We ran r²SCAN on MgSbF5(001) surface (Pnma, #62) and found that its surface energy is 0.23 J/m2.

When the (10-10) surface of ScTe (P63/mmc) is calculated with r²SCAN, the surface energy is 0.56 J/m2.

We ran r²SCAN on LaAsO3(11-1) surface (P21/m, #11) and found that its surface energy is 0.46 J/m2.

We ran r²SCAN on Sn2InPt2(10-10) surface (P63/mmc, #194) and found that its surface energy is 0.86 J/m2.

We ran r²SCAN on Ag4TeO5(100) surface (C2/c, #15) and found that its surface energy is 0.52 J/m2.

We ran r²SCAN on Ta3BiO9(001) surface (Pnma, #62) and found that its surface energy is 1.51 J/m2.

We ran r²SCAN+rVV10 on CdAs2(100) surface (Pna21, #33) and found that its surface energy is 0.47 J/m2.

Experimentally, W (Im-3m) has a mean surface energy of 2.9 J/m² (crystal-vapor). When A15 W(321) surface is calculated with r²SCAN, the surface energy is 3.83 J/m2.